Simulation summary

According to r2SCAN+D3(BJ), monoclinic Sn2TiS6 [C2/m, no. 12] has a mean interlayer spacing ⟨d⟩ of 5.856 Å. According to r2SCAN+D3(BJ), monoclinic ordered HfSSe0.5Te0.5 [Pm, no. 6] has a mean interlayer spacing ⟨d⟩ of 6.274 Å. At the PBE+D3(BJ) level, BiSb3Se3Te3 [Cm] shows a mean interlayer spacing ⟨d⟩ of 9.759 Å. According to PBE+D3(BJ), monoclinic MoSeTe [Pm, no. 6] has a mean interlayer spacing ⟨d⟩ of 13.07 Å. According to rev-vdW-DF2, alpha-mercury(I) molybdate has a mean interlayer spacing ⟨d⟩ of 5.853 Å. According to PBE+D3(BJ), monoclinic Ta2PdN3Br3 [Cm, no. 8] has a mean interlayer spacing ⟨d⟩ of 5.759 Å. According to r2SCAN+D3(BJ), In4Se3S [Cm] has a mean interlayer spacing ⟨d⟩ of 8.376 Å. At the PBE+D3(BJ) level, monoclinic PtSiSe2TeS [Cm, no. 8] shows a mean interlayer spacing ⟨d⟩ of 5.549 Å.